Computed values

3R-MoS2 (R3m), sheet, 2 layers
functional: PET-MAD-S 1.6+D3(BJ) (machine-learned potential)
cleaving energy: 0.50 J/m^2

SbGaSe$_2$Te (R3m, #160), two-dimensional crystal, 2 layers
functional: PBEsol+D3
remark: doubtful: it includes the strain energy of another functional's geometry
cleaving energy: 0.53 J/m^2

SO$_6$I$_2$ (C2/c, #15), two-dimensional crystal, 1 layer
functional: MACE-MPA-0+D3(BJ) (machine-learned potential)
cleaving energy: 0.33 J/m^2

4H-SnS2 (P63mc), sheet, 1 layer
functional: PBE+D3(BJ)
cleaving energy: 0.31 J/m^2

Ga4Se3S (Cm), sheet, 4 layers
functional: r2SCAN+D3(BJ)
cleaving energy: 0.26 J/m^2

beta-PbO (Pbcm), sheet, 1 layer
functional: MACE-MPA-0+D3(BJ) (machine-learned potential)
cleaving energy: 0.44 J/m^2

TaSnS$_4$ (P2/m, #10), two-dimensional crystal, 1 layer
functional: DFT-LDA
cleaving energy: 0.22 J/m^2

ordered W$_{0.75}$Mo$_{0.25}$S$_{1.75}$Te$_{0.25}$ (Cm, #8), two-dimensional crystal, 2 layers
functional: r2SCAN+D3(BJ)
cleaving energy: 0.46 J/m^2

ordered Hf$_{0.25}$Zr$_{0.75}$S$_2$ (P$\bar{3}$m1, #164), two-dimensional crystal, 1 layer
functional: PBE+D3(BJ)
cleaving energy: 0.41 J/m^2

YCl$_3$ (C2/m, #12), two-dimensional crystal, 2 layers
functional: PBE+D3(BJ)
cleaving energy: 0.16 J/m^2

MnFeCl4 (C2/m), sheet, 2 layers
functional: rev-vdW-DF2
cleaving energy: 0.22 J/m^2

Sb$_2$Te$_3$ (R$\bar{3}$m, #166), two-dimensional crystal, 2 layers
functional: PET-MAD-S 1.6+D3(BJ) (machine-learned potential)
cleaving energy: 0.37 J/m^2

WMoSe4 (Pm), sheet, 2 layers
functional: SevenNet-0+D3(BJ) (machine-learned potential)
cleaving energy: 0.56 J/m^2

C (R$\bar{3}$m, #166), two-dimensional crystal, 2 layers
functional: DFT-LDA
cleaving energy: 0.13 J/m^2

SnCuO$_2$ (P4mm, #99), two-dimensional crystal, 4 layers
functional: PBE+D3(BJ)
remark: doubtful
cleaving energy: 0.53 J/m^2

WSeTe (P6$_3$mc, #186), two-dimensional crystal, 2 layers
functional: PBE+D3(BJ)
cleaving energy: 0.68 J/m^2